Calculated properties

[r²SCAN+rVV10] KHoS2 (10-14) grown on hexaindium heptasulfide (100): separation work = 0.723 J/m², shortest nearest-neighbor distance across the interface = 2.64 Å, interfacial dipole energy = -0.672 eV
[r²SCAN+rVV10] titanium disilicide (010) (Cmcm) grown on Pd7Se4 (010): separation work = 3.14 J/m², shortest nearest-neighbor distance across the interface = 2.25 Å, contact potential difference V_CPD = -1.14 eV